Crystal	System	Method	Lowest Wiberg bond order from Ni to the ligand's phenolic O	Highest Wiberg bond order from Ni to the ligand's phenolic O	Smallest Ni–O(water) Wiberg bond index (WBI)	Maximum Ni–OH₂ Wiberg bond index
aqueous species Ni(C₆H₄O₂)₂(H₂O)₂²⁻	octahedral, triplet, ligand bound by 4 phenolic O; ligand, in any protonation state: catecholate	ωB97M-V/SMD//B3LYP-D4 with no outer waters	0.20	0.23	0.08	0.12